Simulation summary

With DFT (LDA), we obtain for neutral antisite lead on the sulfur sublattice (Pb(S)) (4-fold site) in Pb1 S2 Zn1 [P6₃mc] (32-atom simulation cell, with respect to the elemental phases) a defect formation energy of 2.86 eV.
Calculations on a neutral strontium monovacancy (V(Sr)) (site 1 of 3) in Cd1 O6 Sr5 [Pmmm] (24-atom simulation cell, with respect to the elemental phases) with PET-OMat-S (machine-learned potential) yield a defect formation energy of 7.70 eV.
With DFT-r2SCAN, we obtain for neutral antisite silicon on the tin sublattice (Si(Sn)) (site 2 of 4) in ordered Sn₀.₂₅Ge₀.₁₂₅Si₀.₆₂₅ [Cm] (48-atom simulation cell, with respect to the elemental phases) (remark: doubtful: it includes the strain energy of another functional's geometry) a defect formation energy of -0.49 eV.
With PBEsol+D3(BJ), we obtain for a neutral hydrogen interstitial defect (Hᵢ) in ordered Ge₀.₅Si₂.₅N₄ [I4̄] (28-atom simulation cell, with respect to the elemental phases) (remark: doubtful: it includes the strain energy of another functional's geometry) a defect formation energy of 2.33 eV.